Calculated properties

Compound & Symmetry & System & Method & Remark & Result \\
\hline
La2Mg4RhIr & Amm2 & (001) surface, ending in half a plane of La over La and 2 Mg and, on the other side, ending in half a plane of La over 2 Mg & r2SCAN & - & mean specific surface energy 0.86 J m-2; mean direction-averaged surface stress (tensile positive) 1.1 N/m \\
monoclinic Ca$_2$Fe$_7$O$_{11}$ & C2/m, monoclinic & (110) face, top layer O, then FeO (out of FeO$_2$) and O, from the bulk band edges & r2SCAN & - & electron affinity χ 4.35 eV \\
tetragonal Ag$_2$BInS$_4$ & I$\bar{4}$, tetragonal & point defect Si$_{B}$, at the defect's most favorable μ limit & r²SCAN with HSE06 band edges & further charges may be stable & charge-state +1 formation energy (E$_F$ at the VB maximum) -0.61 eV \\
orthorhombic BT2 (BaTi$_2$O$_5$) & Pnma, orthorhombic & point defect Va$_{Ba}$, at the defect's most favorable μ limit & r²SCAN with HSE06 band edges & - & charge-state +4 formation energy (E$_F$ at the VB maximum) -0.35 eV; charge-state +3 formation energy (E$_F$ at the VB maximum) -0.15 eV; charge-state +2 formation energy (E$_F$ at the VB maximum) 0.86 eV; charge-state +1 formation energy (E$_F$ at the VB maximum) 2.33 eV; charge-state -2 formation energy (E$_F$ at the VB maximum) 6.83 eV \\